DFT results

r2SCAN gives Ga4ZnNi2 [R-3m] a mean Bader basin volume V_Bader of Ni of 14.2 Å³, a mean Bader basin volume V_Bader of Zn of 16.6 Å³ and a mean Bader basin volume V_Bader of Ga of 15.9 Å³. r2SCAN+rVV10 gives InLiCl2 [Ima2] a volume per atom of 25.0 Å³ per atom. r2SCAN predicts that V2PaLi3S6 [C2/m] has a magnitude of the V spin magnetic moment with spin-orbit coupling of 2.22 Bohr magnetons. r2SCAN gives CaBa14Na21N6 [C2/m] a shortest Ba–N distance of 2.48 Å, a shortest Ca–N distance of 2.56 Å and a Na–Na nearest-neighbor distance of 3.52 Å. r2SCAN+U gives CrMgF6 [R-3] an average Bader charge of Mg of 1.81 e, an average Bader charge of Cr of 2.37 e and an average Bader charge of F of -0.70 e. r2SCAN predicts that AuSc2Y [Cmcm] has a volume magnetization μ0M of 0.18 T and a spin polarization at the Fermi level of 30 %. r2SCAN gives AuRuBa6 [R-3] a net spin magnetic moment including spin–orbit interaction of 1.09 μB per formula unit. r2SCAN+U gives Sr2NiFeO6 [Fm-3m] a modulus of rigidity (G) of 90.2 GPa, a Young's modulus (Y) of 224 GPa, a Poisson ratio (ν) of 0.24, a crystallographic density Dx of 5.72 g cm⁻³, a bulk modulus (K) of 146 GPa and a universal anisotropy of 0.01. r2SCAN gives Mg2Ag3Sn2 [Immm] a ħω_p of 6.52 eV, a root-mean-square Fermi velocity of 10.8 ×10⁵ m/s, a ρ0 × λ of 12.9 ×10⁻¹⁶ Ω m², a smallest intraband plasma frequency of 6.35 eV, a largest intraband plasma frequency of 6.67 eV and a resistivity × MFP along the best axis of 12.6 ×10⁻¹⁶ Ω m². r2SCAN+rVV10 gives C3H7CdCl2NO2 [Pna21] a n(N 2p) per atom summed over filled states of 4.0, a mean energy of the filled nitrogen 2p states measured from the valence band edge of -7.27 eV, a n(H 1s) per atom summed over filled states of 0.6, a mean energy of the filled hydrogen 1s states measured from the valence band edge of -5.57 eV, a n(Cd 4d) per atom summed over filled states of 10 and a mean energy of the filled cadmium 4d states measured from the valence band edge of -6.30 eV. r2SCAN+rVV10 predicts that Ge2Sb2Se5 [P-3m1] has an elastic constant C11 of 85.3 GPa, an elastic constant C12 of 27.7 GPa, an elastic constant C13 of 20.0 GPa, an elastic constant C33 of 31.7 GPa, an elastic constant C44 of 23.2 GPa and an elastic constant C14 of -12.2 GPa. r2SCAN+U predicts that Cr3Co3Sb2O16 [P1] has a m*_DOS (electrons) of 7.0 m₀, an effective density of states in the conduction band at 300 K of 4.6e+20 per cm³, a ΔE to next CB (same spin) of 0.01 eV, an exchange splitting between the conduction band minima of the two spin channels of 0.56 eV, an effective hole mass of 5.2 m₀ and a hole DOS mass mdh of 5.5 m₀. r2SCAN predicts that NiSnGe [F-43m] (remark: metallic, and in good metals electrons carry most of the heat) has an electronic contribution to the thermal conductivity at 300 K (Wiedemann–Franz law) of 63 W/(m K), a K/μ of 3.20, a speed of longitudinal sound waves of 4.39 km s⁻¹, a sound velocity vT (shear mode) of 2.06 km s⁻¹, a mean sound velocity vm of 2.32 km s⁻¹, a ΘD of 265 K and a minimal lattice thermal conductivity (k_min) of 0.70 W/(m K). r2SCAN shifted to the HSE06 gap predicts that cubic TaBiBa2O6 [Fm-3m] has a direct absorption onset at α = 10 μm⁻¹ of 4.22 eV, a coefficient of direct absorption for 589 nm light of 0.00 per μm and a maximum theoretical PV efficiency for a 0.5-micrometer-thick absorber (direct absorption only) of 0.3 %. r2SCAN gives BaAuZn2 [R3m] a DOS at EF with SOC of 0.48 per eV per atom. r2SCAN+rVV10 gives PtGeS3 [C2/m] an energy offset between the first and second valence bands of 0.31 eV.